PBEsol+D3(BJ)+U predicts that Ba-site Rb (Rb<sub>Ba</sub>) in barium silicide BaSi<sub>2</sub> (P6/mmm) (1 out of 12) has a density of states within about 0.4 eV of the Fermi level of 0.529 states/eV per atom.